Simulation summary

formula & symmetry & system & experiment & functional & calculated minimum direct energy gap [eV] \\
\hline
SnGeO$_2$ & Cmc2$_1$ & - & - & PBEsol0 & 3.639 \\
cubic perovskite BaTiO$_3$ & - & - & band gap = 3.41 eV (thermal gap from high-temperature equilibrium conductivity (above 600 C), conductivity minimum vs PO2) & WC & 1.898 \\
B-α CsSnI$_3$ & - & uniaxially strained by +2.4% along [111], zero transverse strain & - & DFT (r2SCAN) & 0.601 \\
Te$_2$MoO$_9$ & P$\bar{3}$m1 & under an applied pressure of 15 GPa & - & HSE06@PBE & 3.037 \\